Calculated properties

Formula, Space group, Case, Theory, Change in total cell magnetization due to one vacancy [μB]
tetragonal Cs2Cu2TiSe4, #132, neutral vacancy on the Se sublattice, DFT (r2SCAN), 0.00
monoclinic KSrBi2O6, #11, neutral vacancy on the O sublattice, DFT (r2SCAN), 0.00